LaPdZn₂Si (space group Imm2, no. 44) | PET-OMAD-S (machine-learned potential) (remark: doubtful: it relaxed to a cell whose proportions differ from the given one's by over 8%) | wavenumber of the lowest-lying optical phonon at the Brillouin zone centre (negative if imaginary): 78.28 cm^-1
CuGa₄MnSe₈ (space group R3m, no. 160), under biaxial strain of +3% in the (0001) plane | DFT-HSE06 | computed E_gap: 0.00 eV
La₂GeBr₂ (space group P3̄m1, no. 164) | r²SCAN+D3(BJ) | formation energy: -1.87 eV atom⁻¹
Lu₂IrCo (space group P4/mmm, no. 123) | DFT-r2SCAN | R(589 nm): 47.63 % | real refractive index (589 nm): 2.939 | 589 nm extinction coefficient: 2.633 | real refractive index (193 nm): 1.689 | 193 nm extinction coefficient: 2.199
caesium lead bromide (space group Cmcm, no. 63), +1% strain applied along the [100] axis | DFT-HSE06 | computed lowest direct bandgap: 3.729 eV | strain energy per atom: 0.259 meV/atom | stress along the uniaxial loading direction (positive for tension): 0.216 GPa
Nb₂Ni (space group Cmmm, no. 65), Cmmm site ordering | optB86b-vdW | density of electronic states g(E) within roughly 0.4 eV on either side of the Fermi level: 1.106 states/eV per atom
SrCa₅Te₆ (space group C2/m, no. 12) | PET-MAD-S 1.6 (machine-learned potential) | G_Hill: 24.68 GPa | E_Hill: 61.28 GPa | polycrystalline Poisson's ratio ν (Hill average): 0.241 | polycrystalline P-wave velocity: 4.070 km s⁻¹ | transverse sound velocity vt of the polycrystalline aggregate: 2.376 km s⁻¹ | Debye temperature (elastic): 243.7 K
CdHg₅S₅Se (space group P3m1, no. 156) | Stillinger-Weber (force field) | bulk modulus B: 64 GPa
VNi2Al (space group Fm-3m) | MS2 | computed E_gap: 0.00 eV [measured: band gap = 0 eV (Heusler, a metal, no gap)]
Ag6AsPS6 (space group R3), at 1.5 GPa | DFT-r2SCAN | lattice parameter a: 10.55 Å | c: 8.936 Å | ρ: 5.468 g cm⁻³ | mean nearest-neighbour distance: 2.302 Å | shortest As–X distance (X in the first shell): 2.278 Å | distance from As to its farthest first-shell neighbor: 2.278 Å
Cd₄ZnSeTe₄ (space group R3m, no. 160) | SevenNet-l3i5 (machine-learned potential) | elastic stiffness coefficient c44: 11.50 GPa | polycrystalline Poisson's ratio ν (Hill average): 0.338 | polycrystalline P-wave velocity: 3.160 km s⁻¹ | transverse sound velocity vt of the polycrystalline aggregate: 1.565 km s⁻¹ | Debye temperature (elastic): 161.9 K
MoWN₂ (space group P6̄m2, no. 187), under an applied pressure of 20 GPa | DFT-PBEsol | computed E_gap: 0.00 eV